First-principles data

In₄B₂As₃Sb₃ in P3m1, trigonal; r2SCAN+SOC; mean atomic volume 27 Å³ per atom
CdZn3SSe3 in P3m1; r²SCAN (remark: without LO-TO splitting); highest-frequency Γ mode without LO–TO splitting 315 cm⁻¹
Mg₂AuAg in Fm3̄m, cubic; vdW-DF2; mean atomic volume 19 Å³ per atom
LaY3 in P-6m2; SevenNet-l3i5 (machine-learned potential); lowest optical phonon frequency at Γ (imaginary shown as negative) 35.94 cm⁻¹
Zr₄W in I4/m, tetragonal; PET-OMat-S (machine-learned potential); lowest optical phonon frequency at Γ (imaginary shown as negative) 68.69 cm⁻¹
FeF4 in Cmmm, +0.75% uniaxial strain along [100]; r2SCAN+rVV10 (remark: not the ground state); total magnetic moment per atom 0.0 μ_B/atom
MgPt5P in P4/mmm; r2SCAN+rVV10; formation enthalpy -0.6 eV/atom
InBSb₂ in P4̄m2, tetragonal; PBEsol; density of states within about 0.2 eV of the Fermi energy 0.145 states/eV per atom
HfCo2Si2 in I4/mmm; HSE06; calculated electronic band gap 0.0 eV
LiMgInO₃ in Imm2, orthorhombic; MVS; calculated electronic band gap 3.7 eV
KNaBa₂Br₆ in R3, rhombohedral; LDA; mean atomic volume 35 Å³ per atom
CaCu4P2 in R-3m, +1% biaxial strain in the (0001) plane, other dimensions held; PBEsol; density of states within about 0.2 eV of the Fermi energy 0.204 states/eV per atom; E(ε) − E(0) 2.678 meV/atom; ⟨σ∥⟩ (tension positive) 2.898 GPa
Ba₂Cu₂ZnO₂Se₂ in I4/mmm, tetragonal; PET-OMat-S (machine-learned potential) (remark: without LO-TO splitting); highest-frequency Γ mode without LO–TO splitting 398 cm⁻¹
TiNbVBi in I4/mmm, tetragonal, -1% biaxial strain parallel to (100); r²SCAN; calculated electronic band gap 0.0 eV
Mg₄GeS₅ in I4, tetragonal; PBEsol; me* 0.18 m₀
InAl₃Sb₂As₂ in R3m, rhombohedral, at the lattice parameters of InGa₃Sb₂As₂; HSE06; calculated lowest direct bandgap 0.934 eV